Simulation summary

Formula & Space group & Theory & E_f [eV atom⁻¹] \\
\hline
cubic mercuric hexafluorosilicate & Fm-3m & r²SCAN & -2.69 \\